- aqueous cleavage of the Si-O bond of Si(C3H7)(OH)2-OSiH3 (a cluster model of a low-k film or a silane's monolayer) by water, 3 further explicit waters, in pure water, associative path: r2SCAN-D4/SMD//B3LYP-D4 (remark: this method missed its lab check) G_rel of the reactant complex (RC) at 25 °C, with the infinitely separated reactants set to zero 8.7 kJ mol⁻¹, Gibbs free energy change for forming the intermediate adduct from the separated reactants at 25 °C 95.4 kJ mol⁻¹, Gibbs energy change from the separated reactants to transition state 2 (Si–O bond scission accompanied by 2 hydrogen transfers) at 25 °C 99.8 kJ mol⁻¹, G(product complex) − G(separated reactants) at 25 °C 19.4 kJ mol⁻¹
- the aqueous cleavage of the Si-O bond of Si(OH)2F-OSiH3 (a cluster model of SiO2) by OH⁻, 1 further explicit water, etchant at 1 mol/L, associative path: LC-ωPBE-D3(BJ)/SMD//B3LYP-D4 (remark: this method missed its lab check; with so few waters the separated reactants lie too high, so the etchant seems too reactive) G_rel of the reactant complex (RC) at 25 °C, with the infinitely separated reactants set to zero -38.9 kJ mol⁻¹, ΔG‡(TS1) vs. separated reactants (Si–O formation + H transfer, 25 °C) 11.1 kJ mol⁻¹, Gibbs free energy change for forming the intermediate adduct from the separated reactants at 25 °C -52.4 kJ mol⁻¹, G(TS2) − G(separated reactants) for the Si–O bond-breaking step at 25 °C -11.8 kJ mol⁻¹, G(product complex) − G(separated reactants) at 25 °C -36.5 kJ mol⁻¹
- OH⁻ attack on a Ga(OH)2(H2O)-NHGa(OH)2(H2O) cluster representing GaN with Ga–N bond rupture in aqueous medium, 3 further explicit waters, etchant at 1 mol/L, hydrolysis: r2SCAN-D4/SMD//B3LYP-D4 (remark: this method missed its lab check; includes the metal's uptake of water; the metal may hold too few waters; forms with a further bridge, which can be much lower, were left out) G_rel of the reactant complex (RC) at 25 °C, with the infinitely separated reactants set to zero -57.1 kJ mol⁻¹, Gibbs energy of activation Δ‡G from separated reactants (gallium–nitrogen bond cleavage, T = 25 °C) 3.3 kJ mol⁻¹, G(product complex) − G(separated reactants) at 25 °C -63.8 kJ mol⁻¹
- the aqueous oxidation of the Si-H bond of Si(SiH3)3-H (a cluster model of silicon) by peracetic acid, 3 further explicit waters, etchant at 1 mol/L, one-step oxidation: ωB97M-V/C-PCM//B3LYP-D4 (remark: this method missed its lab check) G_rel of the reactant complex (RC) at 25 °C, with the infinitely separated reactants set to zero 33.0 kJ mol⁻¹, G(product complex) − G(separated reactants) at 25 °C -374.9 kJ mol⁻¹
- the aqueous cleavage of the Si-O bond of Si(OH)3-OSiH3 (a cluster model of SiO2) by water (helped by H2SO4), 3 further explicit waters, etchant at 1 mol/L, its parts already together, associative path: PBE0-D3(BJ)/SMD//B3LYP-D4 (remark: this method missed its lab check) G_rel of the reactant complex (RC) at 25 °C, with the infinitely separated reactants set to zero 12.0 kJ mol⁻¹, ΔG‡(TS1) vs. separated reactants (Si–O formation + H transfer, 25 °C) 69.3 kJ mol⁻¹, ΔG(INT1, adduct) at 25 °C relative to separated reactants 64.7 kJ mol⁻¹, ΔG of the second intermediate vs. separated reactants (adduct, 25 °C) 73.9 kJ mol⁻¹, G(product complex) − G(separated reactants) at 25 °C 28.7 kJ mol⁻¹
- hydrolysis of the Ge–O bond in the GeO2 cluster model GeCl(OH)2-OGeH3 by H2O in aqueous solution, 3 further explicit waters, in pure water, associative path: ωB97M-V/SMD//B3LYP-D4 (remark: this method missed its lab check) G_rel of the reactant complex (RC) at 25 °C, with the infinitely separated reactants set to zero 12.2 kJ mol⁻¹, activation free energy from the separated reactants to the first transition state (Ge–O bond formation) at 25 °C 22.0 kJ mol⁻¹, ΔG(INT1, adduct) at 25 °C relative to separated reactants 10.6 kJ mol⁻¹, ΔG of the second intermediate vs. separated reactants (adduct, 25 °C) 24.0 kJ mol⁻¹, G_rel of the 3rd intermediate (adduct, T = 25 °C, zero at isolated reactants) 10.7 kJ mol⁻¹, ΔG(isolated reactants → Ge–O cleavage TS4) at 25 °C 28.2 kJ mol⁻¹
- H2PO4⁻ attack on a Si(OSiH3)(OH)2-OSiH3 cluster representing SiO2 with Si–O bond rupture in aqueous medium, 3 further explicit waters, etchant at 1 mol/L, associative path: LC-ωPBE-D3(BJ)/SMD//B3LYP-D4 (remark: this method missed its lab check) G_rel of the reactant complex (RC) at 25 °C, with the infinitely separated reactants set to zero 12.2 kJ mol⁻¹, activation free energy from the separated reactants to the first transition state (Si–O bond formation) at 25 °C 47.4 kJ mol⁻¹, Gibbs free energy change for forming the intermediate adduct from the separated reactants at 25 °C 35.6 kJ mol⁻¹, relative Gibbs energy of TS2 (Si-O cleavage and H transfer, 25 °C, separated reactants = 0) 53.9 kJ mol⁻¹, G(product complex) − G(separated reactants) at 25 °C 9.1 kJ mol⁻¹
- hydrolytic cleavage of the Si–H bond in Si(OH)3-H in liquid water, 3 further explicit waters, in pure water, associative path: ωB97M-V/SMD//B3LYP-D4 (remark: this method missed its lab check) G_rel of the reactant complex (RC) at 25 °C, with the infinitely separated reactants set to zero 10.2 kJ mol⁻¹, Gibbs free energy of the first transition state (Si-O bond formation and 2 H transfers) relative to the separated reactants at 25 °C 89.8 kJ mol⁻¹, Gibbs free energy change for forming the intermediate adduct from the separated reactants at 25 °C 88.4 kJ mol⁻¹, free energy of the second transition state (Si–H bond breaking and hydrogen transfer) with respect to the isolated reactants at 25 °C 105.9 kJ mol⁻¹, G(product complex) − G(separated reactants) at 25 °C -71.5 kJ mol⁻¹
- aqueous Si-N acid hydrolysis of Si(OH)3-N(SiH3)2 (SiN cluster model) with H3O⁺, 3 further explicit waters, etchant at 1 mol/L, associative path: LC-ωPBE-D3(BJ)/SMD//B3LYP-D4 (remark: this method missed its lab check) G_rel of the reactant complex (RC) at 25 °C, with the infinitely separated reactants set to zero 31.4 kJ mol⁻¹, activation free energy from the separated reactants to the first transition state (Si–O bond formation) at 25 °C 74.6 kJ mol⁻¹, Gibbs free energy change for forming the intermediate adduct from the separated reactants at 25 °C 56.5 kJ mol⁻¹, relative Gibbs energy of TS2 (Si-N cleavage and H transfer, 25 °C, separated reactants = 0) 61.8 kJ mol⁻¹, G(product complex) − G(separated reactants) at 25 °C 6.3 kJ mol⁻¹
- aqueous cleavage of the Hf-O bond of Hf(OH)3-OY(OH)2(H2O) (a cluster model of doped or mixed HfO2) by F⁻, 3 further explicit waters, etchant at 1 mol/L, a path on which the metal first binds the new group: LC-ωPBE-D3(BJ)/SMD//B3LYP-D4 (remark: this method missed its lab check; includes the metal's uptake of water; the metal may hold too few waters; forms with a further bridge, which can be much lower, were left out) G_rel of the reactant complex (RC) at 25 °C, with the infinitely separated reactants set to zero -54.3 kJ mol⁻¹, activation free energy from the separated reactants to the first transition state (Hf–F bond formation) at 25 °C -26.7 kJ mol⁻¹, relative free energy of the pre-cleavage intermediate carrying a new non-aqua ligand on the metal (25 °C, sum of isolated reactants set to zero) -99.2 kJ mol⁻¹, G(TS2) − G(separated reactants) for the Hf–O bond-breaking step at 25 °C -40.8 kJ mol⁻¹, G(product complex) − G(separated reactants) at 25 °C -53.3 kJ mol⁻¹
- the aqueous cleavage of the Al-O bond of Al(OH)2(H2O)-OSi(OH)3 (a cluster model of a silicate of Al) by HF, 3 further explicit waters, etchant at 1 mol/L, a path on which the metal first binds the new group: PBE0-D3(BJ)/SMD//B3LYP-D4 (remark: this method missed its lab check; includes the metal's uptake of water; the metal may hold too few waters; forms with a further bridge, which can be much lower, were left out) G_rel of the reactant complex (RC) at 25 °C, with the infinitely separated reactants set to zero -19.0 kJ mol⁻¹, ΔG‡(TS1) vs. separated reactants (Al–F formation + H transfer, 25 °C) 11.3 kJ mol⁻¹, free energy of intermediate 1 (bond not yet cleaved, new ligand other than water bound to the metal) at 25 °C with respect to the separated reactants -52.4 kJ mol⁻¹, free energy of the hydrogen-transfer transition state TS2 with respect to the isolated reactants at 25 °C -16.7 kJ mol⁻¹, relative free energy of the bond-intact second intermediate bearing a new non-aqua ligand on the metal (25 °C, sum of isolated reactants set to zero) -24.5 kJ mol⁻¹, Gibbs free energy change from the isolated reactants to transition state 3 (aluminum–oxygen bond scission) at 25 °C -4.8 kJ mol⁻¹
- aqueous cleavage of the Si-O bond of Si(OH)-O at a corner of the cube Si8O12, whose other corners bear H (a cluster model of SiO2) by F⁻, 3 further explicit waters, etchant at 1 mol/L, associative path: ωB97M-V/SMD//B3LYP-D4 (remark: this method missed its lab check) G_rel of the reactant complex (RC) at 25 °C, with the infinitely separated reactants set to zero -10.6 kJ mol⁻¹, activation free energy from the separated reactants to the first transition state (Si–F bond formation) at 25 °C 111.5 kJ mol⁻¹, Gibbs free energy change for forming the intermediate adduct from the separated reactants at 25 °C -6.5 kJ mol⁻¹, G(TS2) − G(separated reactants) for the Si–O bond-breaking step at 25 °C 61.2 kJ mol⁻¹, G(product complex) − G(separated reactants) at 25 °C 23.4 kJ mol⁻¹
- aqueous cleavage of the Si-Si bond of SiH-Si under the dimer of a nine-atom cage cut from Si(100) and capped with H (a cluster model of silicon) by water, 3 further explicit waters, in pure water, direct path with no adduct: LC-ωPBE-D3(BJ)/SMD//B3LYP-D4 (remark: this method missed its lab check) G_rel of the reactant complex (RC) at 25 °C, with the infinitely separated reactants set to zero 21.9 kJ mol⁻¹, Gibbs energy of the first transition state relative to the separated reactants (Si-O forms, Si-Si breaks and 2 H transfers, 25 °C) 140.7 kJ/mol, G(intermediate) − G(separated reactants) at 25 °C (bond broken, new group on the center) 121.5 kJ mol⁻¹, ΔG‡ of TS2 (2 H transfers) measured from the separated reactants at 25 °C 116.7 kJ mol⁻¹, G(product complex) − G(separated reactants) at 25 °C -24.5 kJ mol⁻¹
- aqueous cleavage of the Si-O bond of Si(C3H7)(OH)2-OSiH3 (a cluster model of a low-k film or a silane's monolayer) by F⁻, 3 further explicit waters, etchant at 1 mol/L, associative path: r2SCAN-D4/SMD//B3LYP-D4 (remark: this method missed its lab check) G_rel of the reactant complex (RC) at 25 °C, with the infinitely separated reactants set to zero 14.8 kJ mol⁻¹, activation free energy from the separated reactants to the first transition state (Si–F bond formation) at 25 °C 57.2 kJ mol⁻¹, Gibbs free energy change for forming the intermediate adduct from the separated reactants at 25 °C 41.1 kJ mol⁻¹, G(TS2) − G(separated reactants) for the Si–O bond-breaking step at 25 °C 59.9 kJ mol⁻¹, G(product complex) − G(separated reactants) at 25 °C 21.9 kJ mol⁻¹
- the aqueous cleavage of the Si-F bond of Si(SiH3)3-F (a cluster model of silicon after a halogen's etch) by H3PO4, 3 further explicit waters, etchant at 1 mol/L, associative path: r2SCAN-D4/SMD//B3LYP-D4 (remark: this method missed its lab check) G_rel of the reactant complex (RC) at 25 °C, with the infinitely separated reactants set to zero 25.9 kJ mol⁻¹, Gibbs free energy change for forming the intermediate adduct from the separated reactants at 25 °C 50.8 kJ mol⁻¹, relative Gibbs energy of TS2 (Si-F cleavage and H transfer, 25 °C, separated reactants = 0) 64.2 kJ mol⁻¹, G(product complex) − G(separated reactants) at 25 °C 19.3 kJ mol⁻¹
- reaction in which OH⁻ cleaves the B–O bond of the borosilicate glass model fragment B(OH)2-OSi(OH)3 in an aqueous medium, 3 further explicit waters, etchant at 1 mol/L, associative path: DLPNO-CCSD(T)/CBS//B3LYP-D4 plus ωB97M-V/SMD solvation (remark: this method missed its lab check) G_rel of the reactant complex (RC) at 25 °C, with the infinitely separated reactants set to zero -24.6 kJ mol⁻¹, ΔG‡(TS1) vs. separated reactants (B–O formation + H transfer, 25 °C) 20.7 kJ mol⁻¹, Gibbs free energy change for forming the intermediate adduct from the separated reactants at 25 °C -31.5 kJ mol⁻¹, G(TS2) − G(separated reactants) for the B–O bond-breaking step at 25 °C 17.6 kJ mol⁻¹, G(product complex) − G(separated reactants) at 25 °C -29.4 kJ mol⁻¹
- aqueous cleavage of the Si-N bond of Si(OH)2-NH in the ring Si(OH)2NH(SiH2NH) (a cluster model of silicon nitride) by HF with H3O⁺, 3 further explicit waters, etchant at 1 mol/L, its parts already together, associative path: PBE0-D3(BJ)/SMD//B3LYP-D4 (remark: this method missed its lab check) G_rel of the reactant complex (RC) at 25 °C, with the infinitely separated reactants set to zero -12.7 kJ mol⁻¹, Gibbs free energy change for forming the intermediate adduct from the separated reactants at 25 °C -71.0 kJ mol⁻¹, G(TS2) − G(separated reactants) for the Si–N bond-breaking step at 25 °C -66.8 kJ mol⁻¹, G(product complex) − G(separated reactants) at 25 °C -139.0 kJ mol⁻¹
- Si–C bond-breaking reaction of Si(OH)3-C(SiH3)3 (a cluster modeling SiC or SiCO) with HF2⁻ in water, 3 further explicit waters, etchant at 1 mol/L, associative path: ωB97M-V/SMD//B3LYP-D4 (remark: this method missed its lab check) G_rel of the reactant complex (RC) at 25 °C, with the infinitely separated reactants set to zero 5.1 kJ mol⁻¹, activation free energy from the separated reactants to the first transition state (Si–F bond formation) at 25 °C 53.7 kJ mol⁻¹, ΔG(INT1, adduct) at 25 °C relative to separated reactants 30.4 kJ mol⁻¹, Gibbs energy of the second transition state relative to the separated reactants (Si-C breaks, 25 °C) 83.4 kJ/mol, Gibbs free energy change at 25 °C from the separated reactants to the second intermediate, with the bond broken and a new group bonded to the central atom 59.0 kJ mol⁻¹, G(product complex) − G(separated reactants) at 25 °C -76.9 kJ mol⁻¹
- the aqueous cleavage of the Si-Si bond of Si(SiH3)2(OH)-SiH3 (a cluster model of silicon) by HF2⁻, 2 further explicit waters, etchant at 1 mol/L, associative path: DLPNO-CCSD(T)/CBS//B3LYP-D4 plus ωB97M-V/SMD solvation (remark: this method missed its lab check) G_rel of the reactant complex (RC) at 25 °C, with the infinitely separated reactants set to zero 19.5 kJ mol⁻¹, Gibbs free energy of the first transition state (Si-F bond formation and 2 H transfers) relative to the separated reactants at 25 °C 68.7 kJ mol⁻¹, ΔG(INT1, adduct) at 25 °C relative to separated reactants 39.7 kJ mol⁻¹, ΔG(TS2, Si–Si cleavage) vs. separated reactants at 25 °C 80.6 kJ mol⁻¹, Gibbs free energy change at 25 °C from the separated reactants to the second intermediate, with the bond broken and a new group bonded to the central atom 77.7 kJ mol⁻¹, G(product complex) − G(separated reactants) at 25 °C -87.0 kJ mol⁻¹
- Ti–O bond cleavage in Ti(OH)3-OTi(OH)3 (a cluster model of TiO2) by F⁻ in aqueous solution, 3 further explicit waters, etchant at 1 mol/L, a path on which the metal first binds the new group: PBE0-D3(BJ)/SMD//B3LYP-D4 (remark: this method missed its lab check; includes the metal's uptake of water; the metal may hold too few waters; forms with a further bridge, which can be much lower, were left out) G_rel of the reactant complex (RC) at 25 °C, with the infinitely separated reactants set to zero 0.0 kJ mol⁻¹, activation free energy from the separated reactants to the first transition state (Ti–F bond formation) at 25 °C 17.4 kJ mol⁻¹, relative free energy of the pre-cleavage intermediate carrying a new non-aqua ligand on the metal (25 °C, sum of isolated reactants set to zero) -12.1 kJ mol⁻¹, G(TS2) − G(separated reactants) for the Ti–O bond-breaking step at 25 °C 29.3 kJ mol⁻¹, G(product complex) − G(separated reactants) at 25 °C 13.0 kJ mol⁻¹
- aqueous cleavage of the Si-O bond of Si-OH at a corner of the cage Si4O6, whose other corners bear H (a cluster model of SiO2) by F⁻, 3 further explicit waters, etchant at 1 mol/L, associative path: r2SCAN-D4/SMD//B3LYP-D4 (remark: this method missed its lab check) G_rel of the reactant complex (RC) at 25 °C, with the infinitely separated reactants set to zero 4.5 kJ mol⁻¹, activation free energy from the separated reactants to the first transition state (Si–F bond formation) at 25 °C 28.8 kJ mol⁻¹, ΔG(INT1, adduct) at 25 °C relative to separated reactants -4.9 kJ mol⁻¹, Gibbs free energy of TS2 (Si–O bond formation) relative to the separated reactants at 25 °C 15.8 kJ mol⁻¹, ΔG of the second intermediate vs. separated reactants (adduct, 25 °C) 7.5 kJ mol⁻¹, TS3 Gibbs energy vs. free reactants (3 H transfers, 25 °C) 27.0 kJ mol⁻¹
- attack of the F⁻ ion on Si(SiH3)3–Cl (a cluster mimicking halogen-etched silicon) with Si–Cl bond cleavage under aqueous conditions, 3 further explicit waters, etchant at 1 mol/L, associative path: ωB97M-V/SMD//B3LYP-D4 (remark: this method missed its lab check) G_rel of the reactant complex (RC) at 25 °C, with the infinitely separated reactants set to zero 29.4 kJ mol⁻¹, Gibbs free energy change for forming the intermediate adduct from the separated reactants at 25 °C -23.9 kJ mol⁻¹, G(product complex) − G(separated reactants) at 25 °C -35.7 kJ mol⁻¹
- aqueous cleavage of the Al-O bond of [C2H8AlO8]⁺ (SMILES O=C1[O][Al+:1](<-[OH2])(<-[OH2])(<-[OH2])(<-[OH2:2])[O]C1=O, between its mapped atoms) by water, 3 further explicit waters, in pure water, water exchange: ωB97M-V/SMD//B3LYP-D4 (remark: this method missed its lab check) G_rel of the reactant complex (RC) at 25 °C, with the infinitely separated reactants set to zero -16.8 kJ mol⁻¹, Gibbs energy of activation Δ‡G from separated reactants (aluminum–oxygen bond cleavage, T = 25 °C) 21.0 kJ mol⁻¹, G(product complex) − G(separated reactants) at 25 °C -20.8 kJ mol⁻¹
- Si–Si backbond rupture by HF2⁻ in an aqueous medium at a Si(100) site modeled as SiH2-Si on an edge of a Si10 cage with H termination, 3 further explicit waters, etchant at 1 mol/L, associative path: r2SCAN-D4/SMD//B3LYP-D4 (remark: this method missed its lab check) G_rel of the reactant complex (RC) at 25 °C, with the infinitely separated reactants set to zero 25.9 kJ mol⁻¹, Gibbs free energy of the first transition state (Si-F bond formation and 2 H transfers) relative to the separated reactants at 25 °C 64.2 kJ mol⁻¹, ΔG(INT1, adduct) at 25 °C relative to separated reactants 49.9 kJ mol⁻¹, Gibbs free energy change at 25 °C from the separated reactants to the second intermediate, with the bond broken and a new group bonded to the central atom 81.0 kJ mol⁻¹, ΔG‡ for H transfer via TS3 measured from the separated reactants at 25 °C 75.5 kJ mol⁻¹, G(product complex) − G(separated reactants) at 25 °C -39.0 kJ mol⁻¹